We ran DFT (r2SCAN) on Os2Sb2TeS (P-1) (uniaxial [010] strain of -2.4%) and found that its hole eff. mass (directional harmonic avg.) is 0.616 m₀, its E_strain is 8.468 meV/atom and its stress along the uniaxial loading direction (positive for tension) is -5.476 GPa.
We ran hybrid DFT (HSE06) on K5CuO2Te (P4/mmm) and found that its computed electronic band gap is 2.53 eV.